DFT results

gaseous FeCpEt(CO)⁻ (doublet, rearranged, anion of: carbonyl(cyclopentadienyl)(ethyl)iron) was studied in PBE0-D3(BJ)//ωB97X-D3(BJ), where its ΔE_elec (quartet − doublet) equals 0.29 eV.
Within B2GP-PLYP-D3(BJ)//ωB97X-D3(BJ), gaseous RuBr4⁺ (doublet, cation of: ruthenium tetrabromide) is found to have a ΔE_elec (quartet − doublet) of 0.43 eV.
Within r²SCAN-D4//ωB97X-D3(BJ), gaseous Mo(O)H2⁻ (doublet, anion of: dihydridooxomolybdenum) (remark: a ground state's spin is unsure) is found to have a ΔE_elec (quartet − doublet) of -0.15 eV.
gaseous Ru(CO)(PH3)⁺ (doublet, cation of: carbonyl(phosphine)ruthenium) was studied in r²SCAN-D4//ωB97X-D3(BJ), where its ΔE_elec (quartet − doublet) equals 0.48 eV.